Calculated properties

formula & symmetry & theory & formation energy from the elements [eV atom⁻¹] \\
\hline
Sn$_2$Ge$_3$Si$_7$ & P3m1 & rSCAN & 0.12 \\